First-principles data

1. Ba₃ZrRu₂O₉ in P6₃/mmc, hexagonal, Ag-for-Ru substitution, sublattice concentration 1/4: PBEsol energy of substitution 3.68 eV
2. PbSnS2 in R3m, Ga substituting for Sn, 1 in 7: MS-B86bl (remark: doubtful: it includes the strain energy of another functional's geometry) energy of substitution 0.60 eV
3. Y2ScRh3 in P4/mmm, Cd substituting for Sc, 1 in 4: r2SCAN energy of substitution 1.45 eV
4. TaMo₃S₇Se in P3m1, trigonal, P-for-S substitution (site 3 of 7), sublattice concentration 1/28: LDA (remark: doubtful: it includes the strain energy of another functional's geometry) energy of substitution 2.39 eV
5. Rh₆B₂Sn₃Bi₂ in P6̄2m, hexagonal, Pd-for-Rh substitution, sublattice concentration 1/12: PBEsol energy of substitution 0.29 eV
6. SrMg4Ge3 in P4/mmm, Ba substituting for Sr, 1 in 4: SCAN+rVV10 (remark: doubtful: it includes the strain energy of another functional's geometry) energy of substitution -0.20 eV
7. Ti₃Sn in Pm3̄m, cubic, Ga-for-Ti substitution, sublattice concentration 1/24: PET-OMAD-S (machine-learned potential) energy of substitution -0.51 eV
8. Ga₄NAs₃ in Amm2, orthorhombic, Zn-for-Ga substitution (next to 2 N), sublattice concentration 1/16: HSE06 energy of substitution 0.13 eV
9. Y₄InS₂ in P2₁/m, monoclinic, Ga-for-In substitution, sublattice concentration 1/4: r2SCAN energy of substitution -0.05 eV
10. Ta₃AlC₂ MAX phase, Sc-for-Ta substitution (3-fold site), sublattice concentration 1/24: HSE06 (remark: doubtful) energy of substitution -0.04 eV
11. Mn₂RhGa in F4̄3m, cubic, Ge-for-Ga substitution, sublattice concentration 1/8: PBEsol (remark: not the ground state; doubtful) energy of substitution -5.19 eV
12. fluorite-type PtSn₂, Mn-for-Sn substitution, sublattice concentration 1/16: PBEsol (remark: doubtful) energy of substitution 0.66 eV
13. SrAl₁₂ in C2/m, monoclinic, Ga-for-Al substitution (site 3 of 3), sublattice concentration 1/24: PET-OMat-S (machine-learned potential) energy of substitution 0.03 eV
14. CdZnS2 in I-4m2, Te substituting for S (next to 2 Cd and 2 Zn), 1 in 16: r2SCAN energy of substitution 1.07 eV
15. A15 Nb₃Ir, Ge-for-Nb substitution, sublattice concentration 1/24: rev-vdW-DF2 (remark: doubtful: it includes the strain energy of another functional's geometry) energy of substitution 0.48 eV
16. anti-bixbyite zinc nitride, Al-for-Zn substitution, sublattice concentration 1/24: BEEF-vdW (remark: doubtful: it includes the strain energy of another functional's geometry) energy of substitution -1.96 eV
17. Mg₂Sn₂GeO₈ in C2/m, monoclinic, Si-for-Sn substitution, sublattice concentration 1/4: AM05 (remark: doubtful: it includes the strain energy of another functional's geometry) energy of substitution -3.16 eV
18. CaWO₄ (calcium tungstate) in C2/c, monoclinic, Mg-for-Ca substitution, sublattice concentration 1/4: HSE06 energy of substitution 2.31 eV
19. Zn₃STe₂ in C222, orthorhombic, Ag-for-Zn substitution (next to 4 Te), sublattice concentration 1/12: SevenNet-l3i5 (machine-learned potential) energy of substitution 0.72 eV
20. YbMnSb2 in P4/nmm, Mo substituting for Mn, 1 in 8: r2SCAN (remark: doubtful) energy of substitution 1.23 eV
21. Zr₂RuPt₃Si₄ in P4̄m2, tetragonal, Nb-for-Zr substitution, sublattice concentration 1/8: PBEsol energy of substitution 1.51 eV
22. V5RuSi2 in P-4m2, Al substituting for Si, 1 in 8: MS1 (remark: doubtful: it includes the strain energy of another functional's geometry) energy of substitution 0.84 eV
23. Sn₃O₄ (tritin tetroxide) in P2₁/c, monoclinic, Mo-for-Sn substitution (3-fold site), sublattice concentration 1/12: rVV10 energy of substitution 3.08 eV
24. HfPtSi in Pnma, orthorhombic, Ir-for-Pt substitution, sublattice concentration 1/8: LDA (remark: doubtful: it includes the strain energy of another functional's geometry) energy of substitution 0.09 eV
25. Ag₂ZnSiS₄ in Pc, monoclinic, As-for-S substitution (site 2 of 4), sublattice concentration 1/16: PBEsol energy of substitution 1.96 eV
26. Ta₄MoSSe₉ in Cm, monoclinic, Sb-for-Se substitution (site 9 of 9), sublattice concentration 1/27: r²SCAN+D3(BJ) energy of substitution 2.01 eV
27. CaHfGeO₅ in C2/c, monoclinic, N-for-O substitution (site 1 of 3), sublattice concentration 1/20: SevenNet-0 (machine-learned potential) energy of substitution 5.37 eV
28. NbS (niobium monosulfide) in P3m1, trigonal, Ag-for-Nb substitution, sublattice concentration 1/18: r2SCAN energy of substitution 1.97 eV
29. Ba4ZnIn2 in I4/mmm, Pb substituting for In, 1 in 8: PBEsol energy of substitution -0.46 eV
30. M-type lutetium tantalate, Al-for-Ta substitution, sublattice concentration 1/4: MACE-MPA-0 (machine-learned potential) energy of substitution 5.35 eV
31. PdAl₂ in Fm3̄m, cubic, Pt-for-Al substitution, sublattice concentration 1/32: optB86b-vdW (remark: doubtful: it includes the strain energy of another functional's geometry) energy of substitution 0.59 eV
32. Ba3Ag2 in R-3, Ca substituting for Ba (14-fold site), 1 in 18: r2SCAN energy of substitution -0.15 eV